At the rev-vdW-DF2//r2SCAN+rVV10 level, the removal of one surface atom as SiBr4(g) on initially bare β-Si3N4(10-10), after adsorbing 6.8 HBr per nm² (1.32 nm² cell) (remark: not checked against measurements; a rebuilt layer, which a real surface needn't reach; an upper bound) shows a removal energy (at the easiest site found, with any ligands taken from the surface) of 1.91 eV.

At the rev-vdW-DF2//r2SCAN+rVV10 level, the removal of one surface atom as Au(g) on initially bare Au(100), after adsorbing 3.0 Cl per nm² (1.34 nm² cell) (remark: not checked against measurements; an upper bound) shows a removal energy (at the easiest site found, with any ligands taken from the surface) of 3.69 eV.

According to r2SCAN+rVV10, the removal of one surface atom as PdF2(g) on initially unpassivated palladium (111) surface with fluorine adsorbed to an areal density of 15.3 atoms/nm² (0.79 nm² surface cell) (remark: not checked against measurements; a rebuilt layer, which a real surface needn't reach; an upper bound; its electronic state is in doubt; r2SCAN+rVV10's magnetism here may be an artefact) has a removal energy (at the easiest site found, with any ligands taken from the surface) of 3.65 eV.

At the r2SCAN+rVV10 level, the removal of one surface atom as SiCl4(g) on rearranged OH-bearing amorphous SiO₂ surface at an adsorbed HCl coverage of 5.5 nm⁻² (1.45 nm² surface cell) (remark: not checked against measurements; a rebuilt layer, which a real surface needn't reach; an upper bound; one patch of a glass that a learned potential made) shows a removal energy (at the easiest site found, with any ligands taken from the surface) of 1.85 eV.